DFT results

According to r²SCAN with a full core hole, an O atom (neighbours Ga at 1.83 Å (which has 5 O), In at 2.11 Å (5 O), In at 2.20 Å (6 O)) in amorphous InGaZnO4 (cooled at 3 K/ps) (defect-free, quenched sample 1, 1 eV broadening, energy scale calibrated to ZnO's measured peak) (remark: such values missed their lab check; a learned potential made the glass) has a rising-edge energy at 0.25 Mb in the O K-edge absorption spectrum of 531.81 eV, a center of gravity of the O K-edge absorption from 528 to 548 eV of 538.18 eV, an O K-edge XAS peak position (1st of 2 peaks) of 533.5 eV and a hν at the 2nd of 2 O K-edge absorption maxima of 537.5 eV.
At the r²SCAN+rVV10 level, an I atom (bonded to Ti; accepting an H bond from O; one of 2 alike) of intact adsorbed TiI4 on amorphous SiO2 surface with OH at an areal density of 4.1 nm⁻² (surface coverage 0.69 nm⁻²) (remark: one small patch, and a learned potential made the glass; the surface is metastable, as it has a lower form) shows an internuclear distance of the iodine-titanium bond of 2.64 Å, a H···acceptor distance of the hydrogen bond accepted from O of 2.67 Å and a vertical distance above the highest heavy atom of the adsorbate-free surface of 2.6 Å.